Computed values

monoclinic NbV$_{3}$O$_{10}$ (space group Pm)
functional: r2SCAN+D3(BJ)
mean distance from V to its nearest neighbour: 1.579 Å
mean distance from Nb to its nearest neighbour: 1.776 Å